First-principles data

AlSn (space group P63/mmc)
functional: LDA
density of states N(E) averaged over approximately E_F ± 0.2 eV: 0.440 states/eV per atom
mean Fermi speed: 10.90 10⁵ m/s